At the ωB97M-V//ωB97X-D3(BJ) level, the gas-phase dissociation HNMe2⁺ → NHMe⁺ (rearranged) + CH3 (parent molecule: dimethylamine) (remark: not checked against measurements) shows a dissociation energy at 0 K of 1.18 eV.
At the ωB97M-V//ωB97X-D3(BJ) level, loss of PF3 from gas-phase RuH(PF3)⁺ to form RuH⁺ (remark: not checked against measurements; a ground state's spin is unsure) shows a dissociation energy at 0 K of 2.40 eV.
According to ωB97M-V//ωB97X-D3(BJ), loss of OH from gas-phase Ge(OH)4⁺ to form Ge(OH)3⁺ (remark: not checked against measurements) has a dissociation energy at 0 K of 1.17 eV.
At the ωB97M-V//ωB97X-D3(BJ) level, the dissociation of rearranged ReO3H⁺ into ReO3⁺ and H in the gas phase (remark: not checked against measurements) shows a dissociation energy at 0 K of 4.43 eV.
At the ωB97M-V//ωB97X-D3(BJ) level, Mo(CF3)Cl5⁻(g) → MoCl5⁻(g) + CF3(g) (remark: not checked against measurements; far from the other functionals) shows a dissociation energy at 0 K of 0.69 eV.
At the ωB97M-V//ωB97X-D3(BJ) level, the gas-phase reaction TeOBr2⁻ → TeOBr + Br⁻ (remark: not checked against measurements) shows a dissociation energy at 0 K of 1.58 eV.
According to ωB97M-V//ωB97X-D3(BJ), the reaction Ru(C2H4)(CO)4⁺(g) → Ru(CO)4(g) + C2H4⁺(g) (remark: not checked against measurements) has a dissociation energy at 0 K of 4.11 eV.
According to ωB97M-V//ωB97X-D3(BJ), the gas-phase dissociation Zn(allyl)Me⁺ → Zn(allyl)⁺ + CH3 (remark: not checked against measurements) has a dissociation energy at 0 K of 2.24 eV.